Simulation summary

K₂MgZnF₆ in Fm-3m | MS0 (remark: doubtful: it includes the strain energy of another functional's geometry) | ΔE_f -2.98 eV/atom
Ba₃MgSe₄ in Pm-3m | vdW-DF3-opt1 | ΔE_f -1.74 eV/atom
Hf₂Zr₂O in P4/mmm | SevenNet-0 (machine-learned potential) | ΔE_f -1.04 eV/atom
Na2RuBr6 in R-3 | LDA (remark: doubtful: it includes the strain energy of another functional's geometry) | ΔE_f -1.08 eV/atom